Calculated properties

Ru(10-10) with its terrace covered by 1.1 Cl per nm², etch step *RuO2Cl + *Cl → RuO2Cl2(g) (the Ru is an adatom, and takes Cl from the terrace), in-plane supercell area: 0.92 nm2; transition-state theory on rev-vdW-DF2//r2SCAN+rVV10 (remark: not checked against measurements; its electronic state is in doubt; r2SCAN+rVV10's magnetism here may be an artefact; the products lie above the transition state); log10 of the rate constant of crossing the barrier in s⁻¹ (25 °C): 3.2; log10 of the rate constant of crossing the barrier in s⁻¹ (250 °C): 7.3; log10 of the rate constant of crossing the barrier in s⁻¹ (600 °C): 9.4
am-InGaZnO4 with a surface OH concentration of 6.9 per nm², surface Ga atom (bonded to 4 O, and to N of the adsorbate; 1.0 Å below the adsorbate-free surface's top heavy atom) beside the adsorbed product of the step O-Zr(NMe2)3* + H2O → O-Zr(NMe2)2(OH)* + HNMe2 (earlier: Zr(NMe2)4 binds at O-H and loses NMe2 as HNMe2), at a coverage of 0.86/nm²; r2SCAN on r2SCAN+rVV10 geometries (remark: one small patch, and a learned potential made the glass; the surface is metastable, as it has a lower form; the product may have lower forms); Bader charge of Ga (ground state): 1.88 e; Bader charge of Ga (with the core hole, counting its charge): 2.25 e
reactant complex of the gas-phase protolysis Co(tmeda)Cl2 + H2O2 → Co(tmeda)(OOH)Cl + HCl, quartet; tmeda: tetramethylethylenediamine; ωB97X-D3(BJ); Co-Cl distance (bond that the reaction breaks): 2.27 Å; Co-Cl Mayer bond order (bond that the reaction breaks): 0.74; H-O distance (bond that the reaction breaks): 0.99 Å; H-O Mayer bond order (bond that the reaction breaks): 0.92; Co-O distance (bond that the reaction forms): 2.37 Å; Co-O Mayer bond order (bond that the reaction forms): 0.21
unpassivated Si(111)-2×2 with adatoms and rest atoms, etch step CH3Cl(g) → CH3 (on 1 Si) + Cl (on 1 Si) (CH3Cl breaking its C-Cl bond), in-plane supercell area: 1.54 nm2; rev-vdW-DF2//r2SCAN+rVV10 (remark: not checked against measurements); activation barrier (from the adsorbed state): 0.42 eV; transition-state energy (relative to the separated reactants): 0.06 eV; reverse barrier: 3.18 eV; overall barrier (largest rise from any state to a later one): 0.42 eV
bulk diffusion of Ta in Ir; RPBE (remark: the same calculation in r2SCAN missed its lab check); migration barrier of the pair of substitutional Ta and a vacancy on Ir sites: 2.65 eV
gaseous Ru(chd), name: (1,3-cyclohexadiene)ruthenium; binary-encounter-Bethe (BEB) theory on G0W0 levels//ωB97X-D3(BJ) (remark: not checked against measurements); peak total electron-impact ionization cross section: 25.9 Å²; electron energy at the peak of the ionization cross section: 67 eV
N-covered NiAl(110) at a coverage of 8.7 N atoms/nm², starting from the clean surface, in-plane supercell area: 0.92 nm2; r2SCAN+rVV10 (remark: a rebuilt layer, which a real surface needn't reach); mean Bader charge (added N bonded to 3 Al): -2.35 e; mean N-Al bond length (added N bonded to 3 Al): 1.834 Å
HCOOH* → HCO* + OH* step on acac-precovered Mo(321) (1.8 acac nm⁻²), 1.67 nm² cell, acac: acetylacetonate; harmonic transition-state theory on rev-vdW-DF2 (remark: this method missed its lab check on clean surfaces' barriers; the layer has a lower arrangement that the search missed); log10 of the forward rate constant in s⁻¹ (200 °C): 10.4; log10 of the forward rate constant in s⁻¹ (300 °C): 10.9; log10 of the forward rate constant in s⁻¹ (400 °C): 11.1; log10 of the backward rate constant in s⁻¹ (300 °C, per site at unit coverages): -5.8
amorphous In-Ga-Zn oxide (In:Ga:Zn = 3:1:1), O atom (bonded to 1 In, 1 Ga and 1 Zn; 2.82 Å from the defect) at interstitial H (charge +1; as a hydroxyl; nearest metals Zn at 2.4 Å, In at 2.6 Å, In at 2.7 Å, In at 2.8 Å and In at 3.4 Å); r2SCAN (remark: such values missed their lab check; a learned potential made the glass); quadrupole coupling C_Q of ¹⁷O: 5.17 MHz; field-gradient asymmetry η: 0.31
pristine Cu2O(111), surface Cu atom (bonded to 2 O, and to Cl of the adsorbate; level with the adsorbate-free surface's top heavy atom) beside reacted Si2Cl6 (split into Cl4Si2 (on Cu and O) and 2 × Cl (on Cu)), at a coverage of 0.81/nm²; r2SCAN ΔSCF on r2SCAN+rVV10 geometries (remark: its lab check passed, but had no case like this; another termination may be more stable; the surface is metastable, as it has a lower form; its calibration, in a metal, may not carry over; other products may be lower; less sure, as electrons probably drifted into a level that the hole pulls down; less sure for a transition metal in a compound); core-level Cu 2p3/2 binding energy (from the vacuum level of the adsorbate-free surface, calibrated to one measured line): 937.09 eV
amorphous oxide with a metal composition of In:Ga:Zn = 2:1:1, O atom (neighbours Ga at 1.86 Å (which has 4 O), Ga at 1.98 Å (5 O), In at 2.19 Å (6 O)), no defects, quench #6, broadening = 1 eV, energy calibrated to expt. ZnO peak; LAK with a full core hole on r2SCAN geometries (remark: not checked against measurements; a learned potential made the glass); peak cross-section of the O K-edge absorption (1st of 3 peaks): 1.32 Mb; peak cross-section of the O K-edge absorption (2nd of 3 peaks): 0.61 Mb; peak cross-section of the O K-edge absorption (3rd of 3 peaks): 0.45 Mb
an interstitial O2 molecule in amorphous In-Ga oxide (In:Ga = 1:5), mean over sites beside voids; HISS + transition-state theory with r2SCAN prefactors (remark: a learned potential made the glass; not checked against measurements; only 4 of 8 sites gave a value; it may sooner change its charge at most sites; a lower hop is often missed; one hop doesn't show how mobile it is); log10 of the lowest-barrier hop's rate per second (charge 0, O2 moves to another place, at 100 °C): -16.4; log10 of the lowest-barrier hop's rate per second (charge 0, O2 moves to another place, at 250 °C): -8.1; log10 of the lowest-barrier hop's rate per second (charge 0, O2 moves to another place, at 400 °C): -3.5
PdSi (Pnma, No. 62), freestanding 1.68 nm (100) film, atomic layers: 24, termination: Si on Pd (both surfaces), as-cut outer layer spacing: 0.97 Å; PBEsol + non-self-consistent spin-orbit coupling on rescaled r2SCAN geometries; density of states at the Fermi level: 0.415 states/(eV atom)
Re atom dissolved interstitially in amorphous Ru50Ti50, geometry-optimized from the largest cavities, site average; RPBE on r2SCAN geometries (remark: the same calculation in r2SCAN missed its lab check; a learned potential made the glass; other atoms move most in some hops; single hops understate the barrier to diffusion); barrier of the easiest single hop: 1.00 eV
inward migration of N at Si-terminated C49-TiSi2(021), axes a < c < b, the most weakly bound atom of an adsorbed layer of 4.9 N atoms/nm² (4 per cell), with the others left on the surface, from its most stable site up to 2.37 Å deep to that 2.37 to 4.73 Å deep; RPBE + harmonic transition-state theory on rescaled rev-vdW-DF2 geometries and vibrations (remark: not checked against measurements; the real surface would probably be partly covered by its own adatoms); log10 of the rate constant in s⁻¹ (200 °C): -14.3; log10 of the rate constant in s⁻¹ (300 °C): -9.5; log10 of the rate constant in s⁻¹ (400 °C): -6.2
Sn-O bond breaking by H3PO4(aq) in SnO2 modeled as a Sn(OH)2F-OSn(OH)3 cluster, extra explicit waters: 3, etchant: 1 M, path: new group binds to the metal first; PBE0-D3(BJ)/SMD//B3LYP-D4 (remark: this method missed its lab check; includes the metal's uptake of water; the metal may hold too few waters; forms with a further bridge, which can be much lower, were left out); Gibbs energy of the reactant complex relative to the separated reactants (25 °C): -87.2 kJ/mol; Gibbs energy of the first transition state relative to the separated reactants (Sn-O forms and H transfer, 25 °C): -74.8 kJ/mol; Gibbs energy of the intermediate relative to the separated reactants (with the bond whole and a new group other than water on the metal, 25 °C): -119.0 kJ/mol; Gibbs energy of the product complex relative to the separated reactants (25 °C): -92.2 kJ/mol